Simulation summary

compound	symmetry	theory	result
Sn3SiO8	Immm	HSE	calculated smallest direct gap 3.403 eV
Pt2CuAl	P4/mmm	GGA-PBEsol	electronic density of states near the Fermi level (within about 0.2 eV) 0.187 states/eV per atom; ⟨vF⟩ 5.912 10⁵ m/s